According to r²SCAN, NaPr$_2$S$_2$O$_8$F$_3$ (space group No. 15) (temp. 300 K) has a 3rd-order/2nd-order force ratio in percent for thermal displacements with classical statistics of 13, a percent of heat-carrying phonon scattering due to four-phonon processes of 14 and a percent of lattice heat conduction due to interband phonon tunneling of 25.
At the r²SCAN level, CrYS$_3$ (space group No. 62) (temp. 300 K) shows a 3rd-order/2nd-order force ratio in percent for thermal displacements with classical statistics of 16, a percent of heat-carrying phonon scattering due to four-phonon processes of 14 and a percent of lattice heat conduction due to interband phonon tunneling of 10.
According to r2SCAN+rVV10, Al$_2$Se$_2$S (space group No. 12) (temp. 600 K) has a 3rd-order/2nd-order force ratio in percent for thermal displacements with classical statistics of 24, a percent of heat-carrying phonon scattering due to four-phonon processes of 12 and a percent of lattice heat conduction due to interband phonon tunneling of 11.
At the r2SCAN+rVV10 level, ordered Sr$_{0.625}$Ca$_{0.375}$Te (space group No. 166) (temp. 600 K) shows a 3rd-order/2nd-order force ratio in percent for thermal displacements with classical statistics of 28 and a percent of heat-carrying phonon scattering due to four-phonon processes of 18.
According to r²SCAN, M'-type europium orthotantalate (evaluated at temperature T = 600 K) has a 3rd-order/2nd-order force ratio in percent for thermal displacements with classical statistics of 21, a percent of heat-carrying phonon scattering due to four-phonon processes of 8 and a percent of lattice heat conduction due to interband phonon tunneling of 12.
According to r2SCAN+U, Ag2NiMnO4 (space group P2/m) (at 600 K) has a 3rd-order/2nd-order force ratio in percent for thermal displacements with classical statistics of 23, a percent of heat-carrying phonon scattering due to four-phonon processes of 22 and a percent of lattice heat conduction due to interband phonon tunneling of 3.
According to r2SCAN+rVV10, PdSiS3 (space group C2/m) (at 300 K) has a 3rd-order/2nd-order force ratio in percent for thermal displacements with classical statistics of 16, a percent of heat-carrying phonon scattering due to four-phonon processes of 11 and a percent of lattice heat conduction due to interband phonon tunneling of 1.
According to r2SCAN+rVV10, In$_7$S$_{10}$ (space group No. 155) (temp. 300 K) has a 3rd-order/2nd-order force ratio in percent for thermal displacements with classical statistics of 19, a percent of heat-carrying phonon scattering due to four-phonon processes of 17 and a percent of lattice heat conduction due to interband phonon tunneling of 14.
At the r2SCAN+rVV10 level, InOBr (space group Pmmn) (at 300 K) shows a 3rd-order/2nd-order force ratio in percent for thermal displacements with classical statistics of 17, a percent of heat-carrying phonon scattering due to four-phonon processes of 22 and a percent of lattice heat conduction due to interband phonon tunneling of 2.
According to r²SCAN, CdBeSe2 (space group Pna21) (at 600 K) has a 3rd-order/2nd-order force ratio in percent for thermal displacements with classical statistics of 28, a percent of heat-carrying phonon scattering due to four-phonon processes of 16 and a percent of lattice heat conduction due to interband phonon tunneling of 6.
According to r²SCAN, Nb$_2$ZnBa$_3$O$_9$ (space group No. 164) (temp. 600 K) has a 3rd-order/2nd-order force ratio in percent for thermal displacements with classical statistics of 20, a percent of heat-carrying phonon scattering due to four-phonon processes of 15 and a percent of lattice heat conduction due to interband phonon tunneling of 31.
At the r2SCAN+rVV10 level, PaNaRb$_2$Te$_4$ (space group No. 10) (temp. 300 K) shows a 3rd-order/2nd-order force ratio in percent for thermal displacements with classical statistics of 24, a percent of heat-carrying phonon scattering due to four-phonon processes of 14 and a percent of lattice heat conduction due to interband phonon tunneling of 8.